Computed values

rhombohedral barium platinum aluminum silicide (Ba2Pt6AlSi) (#166) by DFT-r2SCAN => absorptive part of the interband relative permittivity at 0.5 eV 57, absorptive part of the interband relative permittivity at 0.75 eV 39, absorptive part of the interband relative permittivity at 1 eV 22, absorptive part of the interband relative permittivity at 1.25 eV 17, absorptive part of the interband relative permittivity at 1.5 eV 18, absorptive part of the interband relative permittivity at 2 eV 17
rhombohedral HfZr3Al8 intermetallic (#160) by DFT-r2SCAN => absorptive part of the interband relative permittivity at 0.5 eV 65, absorptive part of the interband relative permittivity at 0.75 eV 46, absorptive part of the interband relative permittivity at 1 eV 33, absorptive part of the interband relative permittivity at 1.25 eV 30, absorptive part of the interband relative permittivity at 1.5 eV 31, absorptive part of the interband relative permittivity at 2 eV 29
tetragonal Hf2Ni2Pd2InAl (#115) by DFT-r2SCAN => absorptive part of the interband relative permittivity at 3 eV 11, absorptive part of the interband relative permittivity at 5 eV 12
cubic Nb6RhSn intermetallic (#200) by DFT-r2SCAN => absorptive part of the interband relative permittivity at 3 eV 16, absorptive part of the interband relative permittivity at 5 eV 9.2
tetragonal Zr4PtCu intermetallic (#123) by DFT-r2SCAN => absorptive part of the interband relative permittivity at 3 eV 13, absorptive part of the interband relative permittivity at 5 eV 14
tetragonal YbGa6 intermetallic (#125) by DFT-r2SCAN => absorptive part of the interband relative permittivity at 3 eV 25, absorptive part of the interband relative permittivity at 5 eV 6.2
rhombohedral ScHCl (#166) by r²SCAN+rVV10 => absorptive part of the interband relative permittivity at 3 eV 1.6, absorptive part of the interband relative permittivity at 5 eV 1.6
tetragonal VAu3 intermetallic (#123) by DFT-r2SCAN => absorptive part of the interband relative permittivity at 0.5 eV 67, absorptive part of the interband relative permittivity at 0.75 eV 38, absorptive part of the interband relative permittivity at 1 eV 33, absorptive part of the interband relative permittivity at 1.25 eV 34, absorptive part of the interband relative permittivity at 1.5 eV 28, absorptive part of the interband relative permittivity at 2 eV 24